Simulation summary

SiH4 adsorbed on Mo(321) precovered with 5.4 Si per nm², 1.11 nm² cell by rev-vdW-DF2 (remark: this method missed its lab check on clean surfaces; an adsorbed state may be short-lived; it may split as it lands) → Ead (negative = bound) -1.57 eV
BF3 on clean GaAs(110), intact molecule, surface coverage 0.74 nm^-2 by HSE06-D3//r²SCAN+rVV10 (remark: the same calculation in r2SCAN+rVV10 missed its lab check) → energy of adsorption, negative when adsorption is favorable -0.46 eV
atomic Zn adsorbed on Rh(111) precovered with 15.9 Zn per nm², 1.01 nm² cell by optB88-vdW//rev-vdW-DF2 (remark: the same calculation in rev-vdW-DF2 missed its lab check on clean surfaces) → Ead (negative = bound) -0.43 eV, coverage-induced change in adsorption energy from the clean surface (positive if weaker) 1.23 eV
atomic Cl adsorbed on Si-terminated CoSi2(111) precovered with 1.3 iPr-amd per nm², 1.49 nm² cell, iPr-amd: N,N'-diisopropylacetamidinate by r²SCAN+rVV10//rev-vdW-DF2 (remark: the same calculation in rev-vdW-DF2 missed its lab check on clean surfaces) → Ead (negative = bound) -3.44 eV
SiH2Cl2 adsorbed on Si-terminated IrSi(011) (axes b < a < c) precovered with 10.2 F per nm², slab area 1.57 × 10⁻¹⁴ cm² per cell by RPBE//rev-vdW-DF2 (remark: the same calculation in rev-vdW-DF2 missed its lab check on clean surfaces; the surface itself rearranges; the layer rearranges into a lower form than its reference; an adsorbed state may be short-lived; it may split as it lands; the layer has a lower arrangement that the search missed; the search may have missed a lower arrangement of the layer; may include a further rebuilding of the surface) → Ead (negative = bound) 0.93 eV
O2 adsorbed on the (111) surface of Ir precovered with 2.5 Me-amd per nm², 1.61 nm² cell, Me-amd: N,N'-dimethylacetamidinate by optB88-vdW//rev-vdW-DF2 (remark: the same calculation in rev-vdW-DF2 missed its lab check on clean surfaces; an adsorbed state may be short-lived) → Ead (negative = bound) -1.97 eV
AlMe2(OiPr) adsorbed on bare In0.5Ga0.5As(110), intact molecule, surface coverage 0.51 nm^-2 by r²SCAN+rVV10 (remark: this method missed its lab check; the alloy is an ordered stand-in; counts from the monomer, though the vapour can be largely dimers) → energy of adsorption, negative when adsorption is favorable -1.86 eV
Si2Cl6 adsorbed on Co/Si-terminated CoSi(100) precovered with 2.6 acac per nm², 1.56 nm² cell, acac: acetylacetonate by r²SCAN+rVV10//rev-vdW-DF2 (remark: the same calculation in rev-vdW-DF2 missed its lab check on clean surfaces; the slab's lower magnetic state isn't used) → Ead (negative = bound) -0.55 eV
HNMe2 adsorbed on GaN(0001), with three Cl for every four top Ga atoms, intact molecule, surface coverage 0.95 nm^-2 by HSE06-D3//r²SCAN+rVV10 (remark: not checked against measurements; the slab has an unscreened polarization field) → energy of adsorption, negative when adsorption is favorable -0.34 eV
TiBr4* on H-precovered Al-terminated γ-TiAl(110) (8.8 H per nm²), slab area 1.37 × 10⁻¹⁴ cm² per cell by rev-vdW-DF2 (remark: this method missed its lab check on clean surfaces) → Ead (negative = bound) -2.44 eV, coverage-induced change in adsorption energy from the clean surface (positive if weaker) -0.05 eV
hexafluoroacetylacetone (enol) adsorbed on β-Si3N4(0001) with 6.0 OH and 6.0 NH per nm², coverage 0.67 per nm², intact by RPBE-D3//r²SCAN+rVV10 (remark: not checked against measurements; the surface is metastable, as it has a lower form) → energy of adsorption, negative when adsorption is favorable -0.53 eV
SiH2Cl2 adsorbed on Si-terminated PtSi(011) (axes b < a < c) precovered with 15.8 Si per nm², 1.58 nm² cell by r²SCAN+rVV10//rev-vdW-DF2 (remark: the same calculation in rev-vdW-DF2 missed its lab check on clean surfaces; the search may have missed a lower arrangement of the layer) → Ead (negative = bound) -0.43 eV, coverage-induced change in adsorption energy from the clean surface (positive if weaker) -0.03 eV
HfCp(NMe2)3 adsorbed on fluorinated rutile SnO2(110), with 4.7 terminal F and 4.7 bridging F per nm², coverage 0.78 per nm², intact by RPBE-D3//r²SCAN+rVV10 (remark: not checked against measurements; the gap nearly closes, so it's sensitive to the cell and method; depends on the slab's thickness; at best metastable, as a reacted form is lower in r2SCAN+rVV10) → energy of adsorption, negative when adsorption is favorable -2.02 eV
OH adsorbed on hydroxylated monoclinic ZrO2(001), with 7.5 bridging OH per nm², coverage 0.93 per nm², intact by RPBE-D3//r²SCAN+rVV10 (remark: not checked against measurements) → energy of adsorption, negative when adsorption is favorable -1.24 eV
trisilylamine adsorbed on Si(110), with one H on each top Si atom, intact molecule, surface coverage 0.80 nm^-2 by RPBE-D3//r²SCAN+rVV10 (remark: not checked against measurements) → energy of adsorption, negative when adsorption is favorable -0.38 eV
C2H4 on clean Cu2O(111), intact molecule, surface coverage 0.81 nm^-2 by rev-vdW-DF2//r²SCAN+rVV10 → energy of adsorption, negative when adsorption is favorable -1.21 eV
CH3 adsorbed on Al-terminated RuAl(100) precovered with 2.5 (EtCp) per nm², slab area 1.61 × 10⁻¹⁴ cm² per cell by RPBE//rev-vdW-DF2 (remark: the same calculation in rev-vdW-DF2 missed its lab check on clean surfaces; the layer rearranges into a higher form than its reference, and a lower one may exist; the search may have missed a lower arrangement of the layer) → Ead (negative = bound) -1.00 eV
WCl6_ad on the Si termination of tetragonal WSi2(112) already bearing I adatoms at an areal density of 4.8 nm⁻², slab area 1.24 × 10⁻¹⁴ cm² per cell by optB88-vdW//rev-vdW-DF2 (remark: the same calculation in rev-vdW-DF2 missed its lab check on clean surfaces; the layer rearranges into a higher form than its reference, and a lower one may exist) → Ead (negative = bound) -0.63 eV
SiH2(NHtBu)2 adsorbed on fluorinated bixbyite In2O3(111), with 3.4 bridging F per nm², intact molecule, surface coverage 0.56 nm^-2 by RPBE-D3//r²SCAN+rVV10 (remark: not checked against measurements; at best metastable, as a reacted form is lower in r2SCAN+rVV10) → energy of adsorption, negative when adsorption is favorable -1.41 eV
Cu(P(CH3)3)(acac) adsorbed on Al-terminated θ-CuAl2(001) precovered with 5.5 CH3 per nm², 1.83 nm² cell, acac: acetylacetonate by optB88-vdW//rev-vdW-DF2 (remark: the same calculation in rev-vdW-DF2 missed its lab check on clean surfaces; the surface itself rearranges; the layer rearranges into a higher form than its reference, and a lower one may exist; it may split as it lands) → Ead (negative = bound) -3.21 eV
SiH3(NMe2) adsorbed on 4H-SiC(000-1), with one H on each top C atom, intact molecule, surface coverage 1.02 nm^-2 by rev-vdW-DF2//r²SCAN+rVV10 (remark: not checked against measurements) → energy of adsorption, negative when adsorption is favorable -0.38 eV
SiMe3(NMe2) adsorbed on α-quartz SiO2(10-10) with 7.6 vicinal silanols per nm², intact molecule, surface coverage 0.76 nm^-2 by RPBE-D3//r²SCAN+rVV10 (remark: the same calculation in r2SCAN+rVV10 missed its lab check; at best metastable, as a reacted form is lower in r2SCAN+rVV10) → energy of adsorption, negative when adsorption is favorable -0.87 eV
SiCl4 on the Si-terminated (110) surface of Mo3Si precovered with 16.3 O/nm², slab area 1.35 × 10⁻¹⁴ cm² per cell by RPBE//rev-vdW-DF2 (remark: the same calculation in rev-vdW-DF2 missed its lab check on clean surfaces; the surface itself rearranges; the layer rearranges into a lower form than its reference; the search may have missed a lower arrangement of the layer; may include a further rebuilding of the surface) → Ead (negative = bound) 0.24 eV, coverage-induced change in adsorption energy from the clean surface (positive if weaker) -0.06 eV
HCOOH adsorbed on bare wurtzite-phase ZnO(10-10), intact molecule, surface coverage 0.75 nm^-2 by r²SCAN+rVV10 (remark: at best metastable, as a reacted form is lower in r2SCAN+rVV10) → energy of adsorption, negative when adsorption is favorable -1.12 eV